Simulation summary

Ni2AuAlSb2 (space group R3m), (11-20) surface, 6.2 Å film by MACE-MPA-0 (machine-learned potential) => specific surface energy 0.78 J m⁻²
Zr₃NbC₄ (zirconium niobium carbide) (space group R-3m, rhombohedral), (11-20) surface, 6.6 Å film by PET-MAD-S 1.6 (machine-learned potential) => specific surface energy 3.33 J m⁻²
InGaNAs (11-20) surface (space group P3m1, trigonal), 7.5 Å film by r2SCAN (remark: doubtful: it includes the strain energy of another functional's geometry) => specific surface energy 0.58 J m⁻²
ScTaRu₂ intermetallic (space group Fm-3m, cubic), (110) surface, 4.4 Å film by PET-MAD-S 1.6 (machine-learned potential) => specific surface energy 2.28 J m⁻²
W₄Re intermetallic (space group R-3m, rhombohedral), (0001) surface, 13.6 Å film by MACE-MPA-0 (machine-learned potential) => specific surface energy 3.65 J m⁻²
ordered CuIn₀.₅Al₀.₅O₂ (10-10) surface (space group P-3m1, trigonal), 5.3 Å film by r²SCAN+rVV10 (remark: doubtful: it includes the strain energy of another functional's geometry) => specific surface energy 0.94 J m⁻²
WMo₆ intermetallic (space group C2/m, monoclinic), (110) surface, 8.7 Å film by r2SCAN (remark: doubtful: it includes the strain energy of another functional's geometry) => specific surface energy 3.28 J m⁻²
3C-elemental silver (110) surface, 4.2 Å film by EAM (force field) => specific surface energy 0.76 J m⁻²; vs experiment: Ag (Fm-3m): mean surface energy 1.13 J/m² (solid-vapor)
MnP-type molybdenum monoarsenide (110) surface (space group Pnma, orthorhombic), 8.9 Å film by PBE => specific surface energy 1.75 J m⁻²
CrTiN₂ (chromium titanium nitride) (space group P4/mmm, tetragonal), (110) surface, 4.2 Å film by PBEsol => specific surface energy 1.35 J m⁻²
monoclinic Ga2S3 (space group Cc), (010) surface, 13.1 Å film by PBEsol (remark: doubtful: it includes the strain energy of another functional's geometry) => specific surface energy 0.50 J m⁻²
AuCu3-type YSn₃ (111) surface (space group Pm-3m, cubic), 13.4 Å film by r2SCAN => specific surface energy 0.44 J m⁻²
rock-salt SrO (space group Fm-3m), (001) surface, 7.8 Å film by PBE => specific surface energy 0.52 J m⁻²
Fe₂PtNi intermetallic (space group Pmmm, orthorhombic), (110) surface, 8.5 Å film by PBEsol => specific surface energy 2.23 J m⁻²
fcc metallic rhodium (110) surface, 6.7 Å film by MEAM (force field) => specific surface energy 2.92 J m⁻²
orthorhombic manganese monophosphide (001) surface (space group Pnma, orthorhombic), 8.8 Å film by SevenNet-0 (machine-learned potential) => specific surface energy 1.57 J m⁻²
ordered PdGe₀.₅Si₀.₅ (100) surface (space group Pmn2₁, orthorhombic), 5.2 Å film by PET-OMAD-S (machine-learned potential) => specific surface energy 1.36 J m⁻²
TaW₃ intermetallic (space group Fm-3m, cubic), (110) surface, 6.7 Å film by PBEsol => specific surface energy 3.54 J m⁻²
SnGeSb2Te5 (space group Cm), (010) surface, 9.2 Å film by r²SCAN+rVV10 (remark: doubtful: it includes the strain energy of another functional's geometry) => specific surface energy 0.36 J m⁻²
ordered Mo₀.₅W₀.₅Si₂ (010) surface (space group Cmmm, orthorhombic), 11.7 Å film by PBEsol => specific surface energy 2.71 J m⁻²
ε-Au₃In (100) surface, 9.4 Å film by LDA => specific surface energy 0.98 J m⁻²
TaSiC2 (space group R3m), (11-20) surface, 8.0 Å film by PBE (remark: doubtful: it includes the strain energy of another functional's geometry) => specific surface energy 1.98 J m⁻²
ordered Ta₀.₄Nb₀.₆N (100) surface (space group C2, monoclinic), 20.7 Å film by PBE => specific surface energy 3.02 J m⁻²
Ni3Te2 (space group P21/m), (010) surface, 5.6 Å film by PBEsol => specific surface energy 0.97 J m⁻²